Computed values

WC predicts that TiMoCo3Pt3 [P-4m2] (remark: doubtful: it includes the strain energy of another functional's geometry) has a ΔEf of -0.32 eV atom⁻¹.
r²SCAN predicts that Mg4SSe2Te [Aem2] has a ΔEf of -1.39 eV atom⁻¹.